DFT results

With r²SCAN+rVV10, we obtain for NaCsAsCl6 in No. 149 a nearest-neighbour As–Cl distance of 2.39 angstrom, a nearest-neighbour Na–Cl distance of 2.75 angstrom and a nearest-neighbour Cs–Cl distance of 3.42 angstrom.
Calculations on Sr2SnO2S2 in C2/m with r2SCAN meta-GGA yield a ΔE_hull of 65 meV per atom, a cohesive energy of the solid of 4.78 eV atom⁻¹, a calculated density of 4.64 g/cm3 and a DFT+SOC formation energy of -2.141 eV atom⁻¹.